formula & functional & result \\
\hline
Σ3 (112)[1-10] symmetric tilt grain boundary (coherent twin) in bcc Mo & DFT (r2SCAN) & d_min(Mo-Mo) 2.69 angstrom \\
(213) twin boundary in C11b MoSi2 & DFT (r2SCAN) & d_min(Mo-Mo) 2.79 angstrom; shortest Mo–Si interatomic distance 2.52 angstrom; d_min(Si-Si) 2.54 angstrom \\
(11-25) TB in MoP (WC structure) & DFT (r2SCAN) & d_min(Mo-Mo) 2.60 angstrom; shortest Mo–P interatomic distance 2.32 angstrom; d_min(P-P) 2.85 angstrom \\